Computed values

A C atom (in a molecule with no bond to the surface; bonded to 3 H and C) of intact adsorbed BuNH2 on SiO₂ (amorphous, 4.1 surface OH per nm²) (coverage 0.69 per nm²) was studied in r2SCAN ΔSCF on r2SCAN+rVV10 geometries (remark: its lab check passed, but had no case like this; one small patch, and a learned potential made the glass; the surface is metastable, as it has a lower form), where its EB(C 1s) (adsorbate-free surface E_vac = 0, calibrated to one experimental line) equals 289.48 eV.